DFT results

orthorhombic TiTa₆Mo₅ intermetallic (Cmmm) by r²SCAN -> dNN(Ta–Mo) 2.76 Å, dNN(Ti–Ta) 2.81 Å
monoclinic strontium nickel zirconium sulfide (Sr₂Ni₂ZrS₅) (C2/m) by r²SCAN -> dNN(Ni–S) 2.24 Å, dNN(Zr–S) 2.61 Å, dNN(Sr–S) 2.95 Å
trigonal copper iron fluoride (Cu₂FeF₉) (P-3m1) by r²SCAN+U -> dNN(Cu–F) 1.87 Å, dNN(Fe–F) 1.90 Å
Ba3LaNb3O12 (R3m) by r²SCAN -> dNN(Nb–O) 1.86 Å, dNN(La–O) 2.45 Å, dNN(Ba–O) 2.73 Å
rhombohedral rubidium potassium thallium chloride (Rb₃KTl₄Cl₈) (R-3m) by r²SCAN+rVV10 -> dNN(K–Cl) 3.17 Å, dNN(Tl–Cl) 3.19 Å, dNN(Rb–Cl) 3.23 Å
Y3Sc3IrTe2 (P-62m) by r²SCAN -> dNN(Sc–Ir) 2.72 Å, dNN(Y–Ir) 3.11 Å, dNN(Sc–Te) 3.15 Å
tetragonal Sr₂AgIn₄Ga₃ intermetallic (P-4m2) by r²SCAN -> dNN(In–Ga) 2.66 Å, dNN(Ag–In) 2.77 Å, dNN(Sr–Ga) 3.52 Å
tetragonal rubidium thallium fluoride (RbTl₄F₅) (I4/m) by r²SCAN -> dNN(Tl–F) 2.72 Å, dNN(Rb–F) 2.79 Å
orthorhombic CoRuRh₂ intermetallic (Pmmm) by r²SCAN -> Rh–Rh nearest-neighbor distance 2.58 Å, dNN(Co–Ru) 2.63 Å
orthorhombic ScAg₅Zn₂ intermetallic (Amm2) by r²SCAN -> Ag–Ag nearest-neighbor distance 2.83 Å, dNN(Ag–Zn) 2.84 Å, dNN(Sc–Ag) 2.87 Å
monoclinic cesium actinium cobalt oxide (CsAcCoO₄) (P2₁/m) by r²SCAN+U -> dNN(Co–O) 1.78 Å, dNN(Ac–O) 2.51 Å, dNN(Cs–O) 3.15 Å
Zr3N2S (P63/mmc) by r²SCAN -> dNN(Zr–N) 2.29 Å, dNN(Zr–S) 2.63 Å
C14H12O10Pb2S2 (P21/c) by r²SCAN+rVV10 -> dNN(H–C) 1.08 Å, dNN(C–O) 1.26 Å, C–C nearest-neighbor distance 1.37 Å, dNN(O–S) 1.46 Å, dNN(Pb–O) 2.56 Å
cubic indium oxide (In₃O₄) (Fd-3m) by r²SCAN -> dNN(In–O) 2.19 Å
orthorhombic sodium strontium bismuth fluoride (Na₂SrBiF₈) (Pmmm) by r²SCAN -> dNN(Bi–F) 2.19 Å, dNN(Na–F) 2.28 Å, dNN(Sr–F) 2.42 Å
α-NaCaAlF₆ by r²SCAN -> dNN(Al–F) 1.76 Å, dNN(Na–F) 2.18 Å, dNN(Ca–F) 2.19 Å
tetragonal tantalum iridium gallium antimonide (Ta₂Ir₂GaSb) (I-42d) by r²SCAN -> dNN(Ta–Ir) 2.59 Å, dNN(Ir–Ga) 2.63 Å, dNN(Ir–Sb) 2.65 Å
rhombohedral UHSeS (R3m) by r²SCAN+rVV10 -> dNN(U–H) 2.18 Å, dNN(U–S) 2.69 Å, dNN(H–Se) 2.79 Å
cubic Sc₄AgGa₁₂ intermetallic (Im-3m) by r²SCAN -> dNN(Ag–Ga) 2.55 Å, Ga–Ga nearest-neighbor distance 2.67 Å, dNN(Sc–Ga) 2.97 Å
orthorhombic potassium lithium plutonium sulfide (KLiPuS₃) (Cmcm) by r²SCAN -> dNN(Li–S) 2.37 Å, dNN(Pu–S) 2.70 Å, dNN(K–S) 3.23 Å
BaRhAl11 (C2/m) by r²SCAN -> Al–Al nearest-neighbor distance 2.60 Å, dNN(Rh–Al) 2.60 Å, dNN(Ba–Al) 3.37 Å
orthorhombic BiAl₂SbO₈ (Cmmm) by r²SCAN -> dNN(Al–O) 1.90 Å, dNN(Sb–O) 1.97 Å, dNN(Bi–O) 2.05 Å
Mg2CuAu4In (R-3m) by r²SCAN -> dNN(Cu–Au) 2.68 Å, dNN(Mg–Au) 2.69 Å, dNN(Au–In) 2.87 Å
cubic copper cobalt chromium sulfide (CuCoCr₄S₈) (F-43m) by r²SCAN -> dNN(Co–S) 2.25 Å, dNN(Cu–S) 2.26 Å, dNN(Cr–S) 2.38 Å